Calculated properties

Within r²SCAN+rVV10, HfNaCsS₃ [Cmcm, No. 63] is found to have an energy of formation of -1.72 eV/atom.

Within r²SCAN+U, V₂Cr₄O₉ [P3̄c1, No. 165] is found to have an energy of formation of -2.41 eV/atom.

LiAgSn2Cl6 [R3] was studied in r²SCAN+rVV10, where its energy of formation equals -1.26 eV/atom.

Within DFT (r2SCAN), Zn₄RuCe₂ [P4/nmm, No. 129] is found to have an energy of formation of -0.42 eV/atom.

Within DFT (r2SCAN), GaInY₃ [Fmm2, No. 42] is found to have an energy of formation of -0.64 eV/atom.

Within DFT (r2SCAN), Sc2InGe2 [P4/mbm] is found to have an energy of formation of -0.65 eV/atom.

Within r²SCAN+U, Cs2Mn3CrF12 [R-3m] is found to have an energy of formation of -3.04 eV/atom.

Within DFT (r2SCAN), CuNi₆Sb [P6̄m2, No. 187] is found to have an energy of formation of 0.00 eV/atom.

YPbCsCl₆ [P312, No. 149] was studied in r²SCAN+rVV10, where its energy of formation equals -2.20 eV/atom.

PuLi₃O₄ [I4/mmm, No. 139] was studied in r²SCAN+U, where its energy of formation equals -2.60 eV/atom.

Ac₂SI₂ [R3̄m, No. 166] was studied in r²SCAN+rVV10, where its energy of formation equals -1.93 eV/atom.

V2Ru2Ga [Cmcm] was studied in DFT (r2SCAN), where its energy of formation equals -0.41 eV/atom.